Computed values

We ran DFT (PBEsol) on zinc incorporated on the indium sublattice (Zn_In) in rhombohedral GaAlInYO6 (R3, No. 146) (on 1 of 4 sublattice sites) and found that its total spin moment per cell is 1 Bohr magnetons and its maximum local spin moment is 0.105 Bohr magnetons.
We ran DFT (PBE) on a neutral cadmium monovacancy (V_Cd) (site 2 of 2) in trigonal Zn2CdO3 (P3m1, No. 156) (36-atom simulation cell) (remark: doubtful: the moment doesn't fit the electron count, so bands are partly filled on this k-mesh) and found that its total spin moment per cell is 1.75 Bohr magnetons and its maximum local spin moment is 0.350 Bohr magnetons.
When lead incorporated on the sodium sublattice (Pb_Na) in antiperovskite Na3OCl (on 1 of 24 sublattice sites) is calculated with LAK, the total spin moment per cell is 1 Bohr magnetons and the maximum local spin moment is 0.274 Bohr magnetons.
We ran DFT (r2SCAN) on Ti substituting for Cr in CdCr2Se4 (I41/amd) (1 in 8) and found that its total spin moment per cell is 22 Bohr magnetons and its maximum local spin moment is 3.206 Bohr magnetons.
When a neutral silicon monovacancy (V_Si) (site 2 of 2) in tetragonal ZrHfSi2O8 (I-4m2, No. 119) (36-atom simulation cell) is calculated with DFT (PBE), the total spin moment per cell is 4 Bohr magnetons and the maximum local spin moment is 0.693 Bohr magnetons.
When Sb substituting for Zn in CdZnSeTe (R3m) (1 in 7) is calculated with DFT (PBEsol) (remark: doubtful: the moment doesn't fit the electron count, so bands are partly filled on this k-mesh), the total spin moment per cell is 0.750 Bohr magnetons and the maximum local spin moment is 0.151 Bohr magnetons.
We ran DFT (r2SCAN) on a neutral Sb vacancy (next to 1 Al and 3 Ga) in GaAl2Sb3 (P3m1) (24-atom cell) (remark: doubtful) and found that its total spin moment per cell is 0.363 Bohr magnetons and its maximum local spin moment is 0.034 Bohr magnetons.
When a neutral Cl vacancy (1-fold site) in KSn2Cl5 (Fmmm) (32-atom cell) is calculated with DFT (PBE), the total spin moment per cell is 1 Bohr magnetons and the maximum local spin moment is 0.129 Bohr magnetons.
We ran DFT (r2SCAN) on fluorine incorporated on the oxygen sublattice (F_O) (site 2 of 4) in rhombohedral Zn3CaO4 (R3m, No. 160) (25% F-doped) (remark: doubtful) and found that its total spin moment per cell is 0.188 Bohr magnetons and its maximum local spin moment is 0.032 Bohr magnetons.
When a neutral gallium monovacancy (V_Ga) in trigonal ordered In0.75Ga0.25Se (P3m1, No. 156) (32-atom simulation cell) is calculated with PBE+D3(BJ) (remark: doubtful: the moment doesn't fit the electron count, so bands are partly filled on this k-mesh), the total spin moment per cell is 0.771 Bohr magnetons and the maximum local spin moment is 0.049 Bohr magnetons.
When cadmium incorporated on the indium sublattice (Cd_In) in rhombohedral ordered In0.5Al1.5O3 (R3, No. 146) (on 1 of 4 sublattice sites) is calculated with DFT (PBE), the total spin moment per cell is 1 Bohr magnetons and the maximum local spin moment is 0.100 Bohr magnetons.
When a neutral Ge vacancy (site 2 of 2) in HfZrGe2O8 (I-4m2) (36-atom cell) is calculated with DFT (PBE), the total spin moment per cell is 4 Bohr magnetons and the maximum local spin moment is 0.501 Bohr magnetons.
When silver incorporated on the cadmium sublattice (Ag_Cd) in trigonal ordered Cd0.5Zn0.5O (P3m1, No. 156) (on 1 of 9 sublattice sites) is calculated with DFT (PBE), the total spin moment per cell is 1.073 Bohr magnetons and the maximum local spin moment is 0.289 Bohr magnetons.
When a neutral Mg vacancy in KMgH3 (Pm-3m) (40-atom cell) is calculated with DFT (PBE) (remark: doubtful: the moment doesn't fit the electron count, so bands are partly filled on this k-mesh), the total spin moment per cell is 0.892 Bohr magnetons and the maximum local spin moment is 0.028 Bohr magnetons.
When Ga substituting for Ru in Sr2RuSnO6 (I4/m) (1 in 4) is calculated with DFT (PBEsol), the total spin moment per cell is 7 Bohr magnetons and the maximum local spin moment is 1.190 Bohr magnetons.
When a neutral nitrogen monovacancy (V_N) (site 8 of 8) in monoclinic SnGe3Si2N8 (Pm, No. 6) (28-atom simulation cell) is calculated with r2SCAN+D3(BJ)-ATM (remark: doubtful), the total spin moment per cell is 0.417 Bohr magnetons and the maximum local spin moment is 0.027 Bohr magnetons.
We ran DFT (PBE) on a neutral aluminum monovacancy (V_Al) (site 2 of 3) in rhombohedral ordered Ga0.5Al1.5O3 (R3, No. 146) (40-atom simulation cell) and found that its total spin moment per cell is 3 Bohr magnetons and its maximum local spin moment is 0.352 Bohr magnetons.
We ran DFT (PBEsol) on a neutral silicon monovacancy (V_Si) in zinc-blende Si0.5Sn0.5 (32-atom simulation cell) (remark: doubtful: the moment doesn't fit the electron count, so bands are partly filled on this k-mesh) and found that its total spin moment per cell is 0.663 Bohr magnetons and its maximum local spin moment is 0.030 Bohr magnetons.
When a neutral titanium monovacancy (V_Ti) in cubic perovskite TiSrO3 (40-atom simulation cell) is calculated with optB88-vdW (remark: doubtful: the moment doesn't fit the electron count, so bands are partly filled on this k-mesh), the total spin moment per cell is 3.333 Bohr magnetons and the maximum local spin moment is 0.417 Bohr magnetons.
When a neutral lanthanum self-interstitial (La_i) in hexagonal La2O3 (P-3m1, No. 164) (30-atom simulation cell) is calculated with PBE0 (remark: doubtful), the total spin moment per cell is 0.000 Bohr magnetons and the maximum local spin moment is 0.000 Bohr magnetons.
We ran DFT (r2SCAN) on a neutral zinc monovacancy (V_Zn) in normal spinel SnZn2O4 (28-atom simulation cell) and found that its total spin moment per cell is 2 Bohr magnetons and its maximum local spin moment is 0.163 Bohr magnetons.
We ran DFT-LDA on neutral vanadium on the titanium site in orthorhombic VTiO4 (Cmmm, No. 65) (24-atom simulation cell) and found that its total spin moment per cell is 4.992 Bohr magnetons and its maximum local spin moment is 0.956 Bohr magnetons.
When antimony incorporated on the germanium sublattice (Sb_Ge) (site 2 of 3) in monoclinic ordered Ge1.5Si1.5N4 (Cc, No. 9) (on 1 of 6 sublattice sites) is calculated with BLYP, the total spin moment per cell is 0.999 Bohr magnetons and the maximum local spin moment is 0.176 Bohr magnetons.
We ran DFT (PBEsol) on a neutral phosphorus self-interstitial (P_i) in orthorhombic Ga3PAs2 (Imm2, No. 44) (30-atom simulation cell) (remark: doubtful) and found that its total spin moment per cell is 0.255 Bohr magnetons and its maximum local spin moment is 0.030 Bohr magnetons.
We ran DFT (PBE) on a neutral aluminum monovacancy (V_Al) (site 3 of 3) in trigonal Al3Ga2InN6 (P3m1, No. 156) (36-atom simulation cell) (remark: doubtful) and found that its total spin moment per cell is 2.965 Bohr magnetons.
We ran DFT (r2SCAN) on a neutral arsenic monovacancy (V_As) (next to 1 Al and 3 B) in trigonal BAl3P2As2 (P3m1, No. 156) (32-atom simulation cell) and found that its total spin moment per cell is 1.002 Bohr magnetons and its maximum local spin moment is 0.180 Bohr magnetons.
When a neutral phosphorus monovacancy (V_P) in B3 AlP (54-atom simulation cell) is calculated with DFT (PBE) (remark: doubtful: the moment doesn't fit the electron count, so bands are partly filled on this k-mesh), the total spin moment per cell is 0.750 Bohr magnetons and the maximum local spin moment is 0.035 Bohr magnetons.
We ran DFT (r2SCAN) on a neutral potassium monovacancy (V_K) (site 2 of 3) in monoclinic K6Si2O7 (P2_1/c, No. 14) (30-atom simulation cell) and found that its total spin moment per cell is 1 Bohr magnetons and its maximum local spin moment is 0.144 Bohr magnetons.
When Hg substituting for In (site 3 of 3) in In3AlO6 (R3) (1 in 12) is calculated with rSCAN, the total spin moment per cell is 1 Bohr magnetons and the maximum local spin moment is 0.113 Bohr magnetons.
We ran PBEsol+D3(BJ) on phosphorus incorporated on the oxygen sublattice (P_O) (6-fold site) in trigonal Mg2H2O3 (P-3m1, No. 164) (on 1 of 12 sublattice sites) (remark: doubtful) and found that its total spin moment per cell is 0.000 Bohr magnetons and its maximum local spin moment is 0.000 Bohr magnetons.
When a neutral tin monovacancy (V_Sn) (site 2 of 2) in orthorhombic ordered Sn0.75Si0.25O2 (Immm, No. 71) (36-atom simulation cell) is calculated with WC, the total spin moment per cell is 3.936 Bohr magnetons and the maximum local spin moment is 0.668 Bohr magnetons.
We ran DFT (PBE) on a neutral nitrogen self-interstitial (N_i) in monoclinic ordered Ge0.5Si2.5N4 (Pm, No. 6) (28-atom simulation cell) and found that its total spin moment per cell is 1 Bohr magnetons and its maximum local spin moment is 0.330 Bohr magnetons.